PBEsol run on Al3Nb in I4/mmm, randomly placed interstitial O atoms, D022 structure, 12.0 per 100 lattice sites finished: typical nearest-neighbour O–O separation = 2.52 Å, typical nearest-neighbor distance from O to Nb = 2.20 Å, typical nearest-neighbor distance from O to Al = 1.88 Å, typical nearest-neighbour Nb–Nb separation = 3.82 Å, typical nearest-neighbor distance from Nb to Al = 2.70 Å, typical nearest-neighbour Al–Al separation = 2.68 Å
PBEsol run on Ni2Al3 in P-3m1, randomly placed interstitial O atoms, 3.0 per 100 lattice sites, begun on the site that a DFT search chose (remark: the interstitials may not be on their most stable site; many interstitials left their starting site) finished: typical nearest-neighbour O–O separation = 4.40 Å, typical nearest-neighbor distance from O to Ni = 1.93 Å, typical nearest-neighbor distance from O to Al = 1.85 Å, typical nearest-neighbour Ni–Ni separation = 2.70 Å, typical nearest-neighbor distance from Ni to Al = 2.41 Å, typical nearest-neighbour Al–Al separation = 2.72 Å